According to r2SCAN+rVV10, Ni$_{2}$GeSi(010) surface in Pmc2$_{1}$, no. 26 (thickness t = 17.2 Å) has a mean density of states in a window of roughly ±0.2 eV centred on E$_{F}$ of 0.430 states/eV per atom.
According to r2SCAN, the (11-20) surface plane of cobalt nickel silicide (CoNiSi$_{4}$) in R-3m, no. 166 (thickness t = 5.7 Å) has a mean density of states in a window of roughly ±0.2 eV centred on E$_{F}$ of 0.540 states/eV per atom.
According to PBE, the (010) surface plane of hafnium zirconium nitride (HfZrN$_{2}$) in C2/m, no. 12 (thickness t = 8.0 Å) has a mean density of states in a window of roughly ±0.2 eV centred on E$_{F}$ of 0.554 states/eV per atom.
According to PBE, molybdenum diphosphide(010) surface in Cmc2$_{1}$, no. 36 (thickness t = 11.1 Å) has a mean density of states in a window of roughly ±0.2 eV centred on E$_{F}$ of 0.243 states/eV per atom.
At the PBE level, Fe$_{2}$SeTe(11-20) surface in P-6m2, no. 187 (thickness t = 7.8 Å) shows a mean density of states in a window of roughly ±0.2 eV centred on E$_{F}$ of 1.179 states/eV per atom, a spin polarization P close to the Fermi level of -30.97 % and a maximum site-projected spin moment of 1.619 Bohr magnetons.
At the PBEsol level, NiTi in P21/m shows a mean density of states in a window of roughly ±0.2 eV centred on E$_{F}$ of 0.761 states/eV per atom and a mean carrier speed at the Fermi energy of 2.071 10⁵ m/s.
At the r2SCAN level, Ti$_{2}$CN(100) surface in Pmmn, no. 59 (thickness t = 9.0 Å) shows a mean density of states in a window of roughly ±0.2 eV centred on E$_{F}$ of 0.404 states/eV per atom.
According to MS2, the (110) surface plane of W$_{5}$Mo$_{2}$ intermetallic in C2/m, no. 12 (thickness t = 12.9 Å) has a mean density of states in a window of roughly ±0.2 eV centred on E$_{F}$ of 0.669 states/eV per atom.
According to PBE, the (100) surface plane of cobalt copper silicide (CoCuSi$_{2}$) in Pmn2$_{1}$, no. 31 (thickness t = 12.0 Å) has a mean density of states in a window of roughly ±0.2 eV centred on E$_{F}$ of 0.471 states/eV per atom.
According to optB86b-vdW, a nanosheet of palladium tantalum selenide (PdTa$_{2}$Se$_{5}$) in Cmcm, no. 63 (number of layers: 2) has a mean density of states in a window of roughly ±0.2 eV centred on E$_{F}$ of 0.185 states/eV per atom.
At the revPBE+D3 level, the (100) surface of Au3In in Pmmn (7.1 Å film) shows a mean density of states in a window of roughly ±0.2 eV centred on E$_{F}$ of 0.424 states/eV per atom.
At the PBEsol level, the (10-10) surface plane of manganese palladium germanide (MnPdGe) in P-62m, no. 189 (thickness t = 10.1 Å) shows a mean density of states in a window of roughly ±0.2 eV centred on E$_{F}$ of 0.459 states/eV per atom, a spin polarization P close to the Fermi level of -36.12 % and a maximum site-projected spin moment of 3.527 Bohr magnetons.
According to r2SCAN+rVV10, a (10-10)-cut slab of nickel arsenide (thickness ≈ 9 Å, Bi substituted for the outermost As) has a mean density of states in a window of roughly ±0.2 eV centred on E$_{F}$ of 0.684 states/eV per atom.
At the LDA level, NaCl-type hafnium monocarbide(001) surface (thickness t = 11.6 Å) shows a mean density of states in a window of roughly ±0.2 eV centred on E$_{F}$ of 0.153 states/eV per atom.
According to PBEsol, a nanosheet of hafnium vanadium selenide (HfVSe$_{4}$) in C2/m, no. 12 (number of layers: 2) has a mean density of states in a window of roughly ±0.2 eV centred on E$_{F}$ of 0.478 states/eV per atom, a spin polarization P close to the Fermi level of 73.26 % and a maximum site-projected spin moment of 1.121 Bohr magnetons.
At the PBE level, the (010) surface plane of CoPd$_{2}$Ni$_{3}$ intermetallic in Amm2, no. 38 (thickness t = 3.7 Å) (remark: doubtful) shows a mean density of states in a window of roughly ±0.2 eV centred on E$_{F}$ of 1.522 states/eV per atom.
At the r2SCAN level, Mo$_{2}$AsP(100) surface in Pmn2$_{1}$, no. 31 (thickness t = 6.6 Å) shows a mean density of states in a window of roughly ±0.2 eV centred on E$_{F}$ of 0.722 states/eV per atom.
At the PBEsol level, vanadium disulfide(100) surface in P4$_{2}$/mnm, no. 136 (thickness t = 11.3 Å) shows a mean density of states in a window of roughly ±0.2 eV centred on E$_{F}$ of 0.788 states/eV per atom.
According to PBE, the (100) surface plane of cobalt hafnium silicide (Co$_{2}$HfSi$_{2}$) in I4/mmm, no. 139 (thickness t = 5.5 Å) has a mean density of states in a window of roughly ±0.2 eV centred on E$_{F}$ of 1.038 states/eV per atom.
At the RPBE level, the (010) surface of CoFe in Cmmm (16.1 Å film) shows a mean density of states in a window of roughly ±0.2 eV centred on E$_{F}$ of 0.833 states/eV per atom, a spin polarization P close to the Fermi level of -64.17 % and a maximum site-projected spin moment of 2.899 Bohr magnetons.
At the r2SCAN level, Heusler TiCo$_{2}$Sn(110) surface in Fm-3m, no. 225 (thickness t = 6.4 Å) (remark: doubtful) shows a mean density of states in a window of roughly ±0.2 eV centred on E$_{F}$ of 0.590 states/eV per atom, a spin polarization P close to the Fermi level of -13.75 % and a maximum site-projected spin moment of 1.196 Bohr magnetons.
According to PBE, a (100)-cut slab of titanium monosilicide (thickness ≈ 11 Å, Zr substituted for the outermost Ti) (remark: doubtful) has a mean density of states in a window of roughly ±0.2 eV centred on E$_{F}$ of 0.593 states/eV per atom.
At the PBE level, the (010) surface of NbW2 in Fmmm (9.1 Å film) shows a mean density of states in a window of roughly ±0.2 eV centred on E$_{F}$ of 0.755 states/eV per atom.
According to WC, β-NiMn(110) surface (thickness t = 4.1 Å) has a mean density of states in a window of roughly ±0.2 eV centred on E$_{F}$ of 0.589 states/eV per atom, a spin polarization P close to the Fermi level of -18.37 % and a maximum site-projected spin moment of 3.749 Bohr magnetons.